Q: What does harmonic transition-state theory on rev-vdW-DF2 give for the reaction SiHCl* → SiH* + Cl* on Mo(110) (remark: this method missed its lab check on barriers; the barrier may be far too high, as the path may not begin at the reactant's lowest pose)?
A: The log10 of the forward rate constant in s⁻¹ (200 °C) is 8.2, the log10 of the forward rate constant in s⁻¹ (300 °C) is 8.8, the log10 of the forward rate constant in s⁻¹ (400 °C) is 9.3 and the log10 of the backward rate constant in s⁻¹ (300 °C, per site at unit coverages) is 1.2.

Q: What does harmonic transition-state theory on RPBE//rev-vdW-DF2 give for the reaction Ru(cyclo[CCHCHCHCH])(Cp)* → Ru(Cp)* + cyclo[CCHCHCHCH]* on Ru(10-15)?
A: The log10 of the forward rate constant in s⁻¹ (200 °C) is 7.0, the log10 of the forward rate constant in s⁻¹ (300 °C) is 8.0, the log10 of the forward rate constant in s⁻¹ (400 °C) is 8.7 and the log10 of the backward rate constant in s⁻¹ (300 °C, per site at unit coverages) is 1.3.

Q: What does harmonic transition-state theory on rev-vdW-DF2 give for *CCOH → *CCO + *H over Rh(211) (remark: this method missed its lab check on barriers)?
A: The log10 of the forward rate constant in s⁻¹ (200 °C) is 3.6, the log10 of the forward rate constant in s⁻¹ (300 °C) is 5.3, the log10 of the forward rate constant in s⁻¹ (400 °C) is 6.5 and the log10 of the backward rate constant in s⁻¹ (300 °C, per site at unit coverages) is 2.3.

Q: What does harmonic transition-state theory on rev-vdW-DF2 give for the reaction Ir(CH2CHCHCH2)* + O* → Ir(CH2CHCCH2)* + OH* on Ir(211) (remark: this method missed its lab check on barriers)?
A: The log10 of the forward rate constant in s⁻¹ (200 °C, per site at unit coverages) is -5.7, the log10 of the forward rate constant in s⁻¹ (300 °C, per site at unit coverages) is -2.4, the log10 of the forward rate constant in s⁻¹ (400 °C, per site at unit coverages) is -0.1 and the log10 of the backward rate constant in s⁻¹ (300 °C, per site at unit coverages) is 1.3.

Task: estimate the harmonic transition-state theory on r2SCAN+rVV10//rev-vdW-DF2 result for the formation of Ru* and cyclo[CCHCHCHCHCH]* from Ru(cyclo[CCHCHCHCHCH])* on the RuAl(100) surface terminated by Al atoms (remark: the same calculation in rev-vdW-DF2 missed its lab check on barriers; only an estimate, as no saddle converged).
Answer: log10 of the forward rate constant in s⁻¹ (200 °C) 1.3, log10 of the forward rate constant in s⁻¹ (300 °C) 3.4, log10 of the forward rate constant in s⁻¹ (400 °C) 4.9 and log10 of the backward rate constant in s⁻¹ (300 °C, per site at unit coverages) 11.8

Q: What does harmonic transition-state theory on r2SCAN+rVV10//rev-vdW-DF2 give for the surface reaction CH2CHNH_ads → CH2CHN_ads + H_ads on NiAl(110), Al/Ni termination (remark: the same calculation in rev-vdW-DF2 missed its lab check on barriers)?
A: The log10 of the forward rate constant in s⁻¹ (200 °C) is 2.6, the log10 of the forward rate constant in s⁻¹ (300 °C) is 4.7, the log10 of the forward rate constant in s⁻¹ (400 °C) is 6.2 and the log10 of the backward rate constant in s⁻¹ (300 °C, per site at unit coverages) is 2.2.

Q: What does harmonic transition-state theory on optB88-vdW//rev-vdW-DF2 give for H–N bond cleavage (NH* → H* + N*) on the Si termination of hexagonal MoSi2(10-11) (remark: the same calculation in rev-vdW-DF2 missed its lab check on barriers)?
A: The log10 of the forward rate constant in s⁻¹ (200 °C) is -0.2, the log10 of the forward rate constant in s⁻¹ (300 °C) is 2.2, the log10 of the forward rate constant in s⁻¹ (400 °C) is 3.8 and the log10 of the backward rate constant in s⁻¹ (300 °C, per site at unit coverages) is 5.6.

Task: estimate the harmonic transition-state theory on rev-vdW-DF2 result for chlorine loss from adsorbed SiH2Cl (SiH2Cl* → SiH2* + Cl*) on the Si/Ti-terminated C54-TiSi2(131) slab with bulk axes a < b < c (remark: this method missed its lab check on barriers).
Answer: log10 of the forward rate constant in s⁻¹ (200 °C) 12.2, log10 of the forward rate constant in s⁻¹ (300 °C) 12.3, log10 of the forward rate constant in s⁻¹ (400 °C) 12.4 and log10 of the backward rate constant in s⁻¹ (300 °C, per site at unit coverages) 3.8